Calculated properties

When cleavage of SiH<sub>3</sub>SiH<sub>2</sub>SiH<sub>2</sub>* into SiH<sub>2</sub>SiH<sub>2</sub>* and SiH<sub>3</sub>* on IrSi(011) terminated by Si (axis convention b < a < c) is calculated with r2SCAN+rVV10//rev-vdW-DF2 (remark: not checked against measurements; an adsorbate has partly split; a pose with a barely broken bond is lower), the energy change of the surface reaction, each species adsorbed on its own is -1.23 eV.
When an I atom (bonded to Hf; accepting an H bond from O; one of 3 alike) of intact adsorbed HfI4 on a-HfO<sub>2</sub> (6.7 OH/nm²) (adsorbate coverage of 0.84 per nm²) is calculated with r2SCAN ΔSCF on r2SCAN+rVV10 geometries (remark: its lab check passed, but had no case like this; one small patch, and a learned potential made the glass), the binding energy E<sub>b</sub> of the iodine 3d5/2 level with respect to the vacuum level of the surface without adsorbates (calibrated to one measured line) is 623.46 eV.
When vanadium incorporated on the Al sublattice in khatyrkite (Al<sub>2</sub>Cu) is calculated with DFT (PBEsol) (remark: it may have changed its form; not checked against measurements), the ΔE<sub>f</sub> at a hydrostatic volume change ΔV/V<sub>0</sub> = -1.5% is -42 meV, the formation energy shift under -2% in-plane biaxial strain on (001) is -42 meV and the formation energy shift under +2% in-plane biaxial strain on (001) is 6 meV.
We ran HSE06 (relaxed in HSE06) on a substitutional fluorine impurity (F_O) in an amorphous oxide of Ga and Zn in the atomic ratio 1:1 (at an O position whose bonds measured 1.83 and 1.84 Å to Ga and 1.98 Å to Zn before the defect was introduced) (remark: a learned potential made the glass; not checked against measurements; one site in one model) and found that its trap depth E<sub>c</sub> − E<sub>t</sub> (+/-) is -0.08 eV.
We ran PBEsol on rescaled r2SCAN geometries on an added fluorine atom in amorphous Ta<sub>2</sub>N (single cell, lowest-energy site, Ta neighbors at 2.21, 2.32, 2.71 and 2.78 Å, no ZPE) (remark: not checked against measurements; a most stable site has a host atom moved to another place, and a lower one may have been missed; a learned potential made the glass) and found that its lowest site solution energy per atom referenced to gaseous F<sub>2</sub> is -3.41 eV.
We ran PBEsol on HSE06 geometries on In on Al's site in alpha-Al2O3 [R-3c] (charge -1, spin 1/2, about C3 symmetry, nucleus: In with 6 O at 2.10 to 2.34 Å, part of the defect and with the most spin) (remark: this charge is never the stable one) and found that its indium-115 quadrupole coupling constant eQV_zz/h is 177 MHz and its net unpaired spin inside the atomic Voronoi polyhedron is 0.340 electrons.
We ran PBEsol + transition-state theory with r2SCAN vibrations on Zr<sub>i</sub> in intermetallic ZrAl [Cmcm, no. 63] (remark: the same calculation in r2SCAN missed its lab check on diffusion in compounds; its lowest form is Zr on Al's site plus Al interstitial) and found that its log10 of the defect diffusion coefficient along the c axis in cm²/s at 300 °C is -9.4.
When the Ge vacancy in free-standing puckered monolayer GeS is calculated with r2SCAN+rVV10 with spin–orbit coupling (remark: such values missed their lab check), the trap level E<sub>t</sub> − E<sub>v</sub> (+/0) is -0.29 eV, the trap depth E<sub>c</sub> − E<sub>t</sub> (+/0) is 2.25 eV, the defect level ε(+1/0) with respect to the vacuum level is -5.63 eV, the trap level E<sub>t</sub> − E<sub>v</sub> (0/2-) is 1.33 eV, the trap depth E<sub>c</sub> − E<sub>t</sub> (0/2-) is 0.62 eV and the defect level ε(0/-2) with respect to the vacuum level is -4.00 eV.
We ran scalar-relativistic r2SCAN on a single gas-phase pair of neutral B atoms (in the lowest electronic state located) and found that its highest occupied one-electron energy level at an internuclear separation of 0.05 Å is -13.89 eV, its highest occupied one-electron energy level at an internuclear separation of 0.07 Å is -13.56 eV, its highest occupied one-electron energy level at an internuclear separation of 0.1 Å is -12.97 eV, its highest occupied one-electron energy level at an internuclear separation of 0.125 Å is -12.56 eV, its highest occupied one-electron energy level at an internuclear separation of 0.15 Å is -12.30 eV and its highest occupied one-electron energy level at an internuclear separation of 0.2 Å is -12.08 eV.
We ran PBEsol on r2SCAN geometries on Ru_i in amorphous Y<sub>2</sub>Si<sub>2</sub>O<sub>7</sub> (q = 0, cell-to-cell mean) (remark: not checked against measurements; a learned potential made the glass; a saddle is unconfirmed) and found that its barrier to diffuse 10 Å from its lowest-energy site is 2.55 eV.
When Va<sub>Ga</sub> in α-GaN (charge 0, spin 3/2, about C3v symmetry, nucleus: Ga with 4 N at 1.92 to 1.96 Å, 1.92 Å from the atom with the most spin, mean of 6 alike) is calculated with r2SCAN on HSE06 geometries (remark: the isotropic part lacks core polarization; in a test radical the isotropic part was over 25% off the all-electron value), the gallium-69 contact hyperfine constant is -31.9 MHz and the ⁶⁹Ga anisotropic hyperfine parameter b (A∥ = a + 2b) is -0.37 MHz.
When Ti on free-standing graphene with an O_4 divacancy (O substituting rim carbons) is calculated with HSE06+rVV10 on r2SCAN+rVV10 geometries (remark: not checked against measurements; leaving the opening costs more), the energy barrier for passing through the monolayer from the landing site is 0.32 eV.